| Compound | System | Functional | Remark | Result |
|---|---|---|---|---|
| 4H-silicon carbide | Mg(Si)–F(C), 4H structure, net charge -1, at the C position with 4 Si atoms 1.89 Å away and the Si position with 4 C atoms 1.89 to 1.90 Å away | r2SCAN | such values missed their lab check | initial-state C 1s binding-energy shift from the perfect crystal (mean over 2 atoms 2.3 Å from the defect's centre) -1.63 eV; initial-state Si 2p binding-energy shift from the perfect crystal (one atom 2.5 Å from the defect's centre) 0.47 eV; initial-state Si 2p binding-energy shift from the perfect crystal (mean over 2 atoms 2.7 Å from the defect's centre) -0.23 eV; initial-state C 1s binding-energy shift from the perfect crystal (one atom 2.8 Å from the defect's centre) -1.43 eV; initial-state Si 2p binding-energy shift from the perfect crystal (mean over 2 atoms 2.9 Å from the defect's centre) -0.54 eV; initial-state C 1s binding-energy shift from the perfect crystal (mean over 2 atoms 3.1 Å from the defect's centre) -0.39 eV |
| reaction Ru(CH2CHCHCH2)(PhEt)* → Ru(CH2CHCHCH)(PhEt)* + H* on Ru(0001) precovered with 7.5 O per nm² | 1.59 nm² cell, PhEt: ethylbenzene | optB88-vdW//rev-vdW-DF2 | the same calculation in rev-vdW-DF2 missed its lab check on clean surfaces' barriers; the barrier may be far too high, as the path may not begin at the reactant's lowest pose | energy of the transition state relative to the gas-phase reactant -1.52 eV; energy of the transition state less that on the clean surface, both relative to the gas 1.34 eV |